orthorhombic lead pyroantimonate (Ima2)
functional: HSE
lattice thermal conductivity in its best direction at 300 K by the Boltzmann equation in HSE06: 1.94 W/(m K)